Formula, System, Functional, Remark, Result
the aqueous equilibrium [MoO3(OH)]⁻ + C6H5NO2 ⇌ [MoO3(C6H4NO2)(H2O)]⁻, "ligand, in any protonation state: picolinate", PBE0-D3(BJ)/SMD//B3LYP-D4 with no outer waters, "not checked against measurements, and ωB97M-V/SMD's mean absolute error on binding constants is 8.1 log units", log K value for the reaction at 25 °C -0.1
reaction [VO2(H2O)4]⁺ + C2H4O2 ⇌ [VO2(C2H4O2)(H2O)3]⁺ + H2O in aqueous solution, "ligand, in any protonation state: acetate", DLPNO-CCSD(T)/CBS//B3LYP-D4 plus ωB97M-V/SMD solvation with no outer waters, "not checked against measurements, and ωB97M-V/SMD's mean absolute error on binding constants is 8.1 log units", log K value for the reaction at 25 °C -1.5
reaction of [MoOF3(H2O)2] with HF in water to give [MoOF3(HF)(H2O)] and H2O, -, PBE0-D3(BJ)/SMD//B3LYP-D4 with no outer waters, "not checked against measurements, and ωB97M-V/SMD's mean absolute error on binding constants is 8.1 log units", log K value for the reaction at 25 °C -4.8
ligand exchange [NbO(OH)3(H2O)2] + C6H8O7 → [Nb(C6H6O7)(OH)3] + 3 H2O in water, "ligand, in any protonation state: citrate", r2SCAN-D4/SMD//B3LYP-D4 with no outer waters, "not checked against measurements, and ωB97M-V/SMD's mean absolute error on binding constants is 8.1 log units", log K value for the reaction at 25 °C 9.6
[ZrCl3(OH)(H2O)2](aq) + H⁺(aq) + Cl⁻(aq) = [ZrCl4(H2O)2](aq) + H2O, -, ωB97M-V/SMD//B3LYP-D4 with 12 explicit outer waters plus a DLPNO-CCSD(T) correction found without them, "not checked against measurements, and ωB97M-V/SMD's mean absolute error on binding constants is 1.8 log units", log K value for the reaction at 25 °C -3.0
the aqueous equilibrium [MoO2(C2H4NO2)(OH)(H2O)] + C2H5NO2 ⇌ [MoO2(C2H4NO2)(C2H5NO2)(OH)] + H2O, "ligand, in any protonation state: glycinate", PBE0-D3(BJ)/SMD//B3LYP-D4 with no outer waters, "not checked against measurements, and ωB97M-V/SMD's mean absolute error on binding constants is 8.1 log units", log K value for the reaction at 25 °C 4.1
the aqueous equilibrium [Hf(OH)2(H2O)6]²⁺ + Cl⁻ + H⁺ ⇌ [HfCl(OH)(H2O)6]²⁺ + H2O, -, PBE0-D3(BJ)/SMD//B3LYP-D4 with 12 explicit outer waters, "not checked against measurements, and ωB97M-V/SMD's mean absolute error on binding constants is 1.8 log units", log K value for the reaction at 25 °C -2.2
the aqueous equilibrium [WOF6]²⁻ + HF ⇌ [WF7(OH)]²⁻, -, r2SCAN-D4/SMD//B3LYP-D4 with no outer waters, "not checked against measurements, and ωB97M-V/SMD's mean absolute error on binding constants is 8.1 log units", log K value for the reaction at 25 °C -13.0
MoO2(OH)2(H2O) + H4SiO4 = MoO2(H3SiO4)(OH)(H2O)2 (aqueous), "ligand, in any protonation state: silicate", DLPNO-CCSD(T)/CBS//B3LYP-D4 plus ωB97M-V/SMD solvation with no outer waters, "not checked against measurements, and ωB97M-V/SMD's mean absolute error on binding constants is 8.1 log units", log K value for the reaction at 25 °C 0.5
reaction of [NbOF2(OH)(H2O)2] with HF in water to give [NbOF3(H2O)2] and H2O, -, PBE0-D3(BJ)/SMD//B3LYP-D4 with no outer waters, "not checked against measurements, and ωB97M-V/SMD's mean absolute error on binding constants is 8.1 log units", log K value for the reaction at 25 °C 6.6
reaction [VO2(OH)2]⁻ + C4H6O6 ⇌ [VO2(C4H4O6)(H2O)]⁻ + H2O in aqueous solution, "ligand, in any protonation state: L-tartrate", ωB97M-V/SMD//B3LYP-D4 with 12 explicit outer waters, "not checked against measurements, and ωB97M-V/SMD's mean absolute error on binding constants is 1.8 log units", log K value for the reaction at 25 °C 4.5; standard reaction free energy ΔG° at 25 °C -25.9 kJ/mol
[TiCl(OH)3(H2O)2](aq) + H⁺(aq) + Cl⁻(aq) = [TiOCl2(H2O)3](aq) + H2O, -, r2SCAN-D4/SMD//B3LYP-D4 with 12 explicit outer waters, "not checked against measurements, and ωB97M-V/SMD's mean absolute error on binding constants is 1.8 log units", log K value for the reaction at 25 °C -0.4
the aqueous equilibrium [SbF3(OH)3]⁻ + HF ⇌ [SbF4(OH)2]⁻ + H2O, -, r2SCAN-D4/SMD//B3LYP-D4 with 12 explicit outer waters, "not checked against measurements, and ωB97M-V/SMD's mean absolute error on binding constants is 1.8 log units", log K value for the reaction at 25 °C 0.1
solution equilibrium [Sn(OH)6]^2- + C3H4O4 <=> [Sn(C3H2O4)(OH)4]^2- + 2 H2O with water as the solvent, "ligand, in any protonation state: malonate", PBE0-D3(BJ)/SMD//B3LYP-D4 with no outer waters, "not checked against measurements, and ωB97M-V/SMD's mean absolute error on binding constants is 8.1 log units", log K value for the reaction at 25 °C 17.6
aqueous equilibrium [CrO2F3]⁻ + HF ⇌ [CrOF4(OH)]⁻, -, DLPNO-CCSD(T)/CBS//B3LYP-D4 plus ωB97M-V/SMD solvation with no outer waters, "not checked against measurements, and ωB97M-V/SMD's mean absolute error on binding constants is 8.1 log units; a large T1 diagnostic", log K value for the reaction at 25 °C -25.5
the aqueous equilibrium [WO2Cl(OH)2(H2O)]⁻ + Cl⁻ + H⁺ ⇌ [WO2Cl2(OH)(H2O)]⁻ + H2O, -, LC-ωPBE-D3(BJ)/SMD//B3LYP-D4 with no outer waters and a literature proton hydration energy, "not checked against measurements, and ωB97M-V/SMD's mean absolute error on binding constants is 8.1 log units", log K value for the reaction at 25 °C 6.2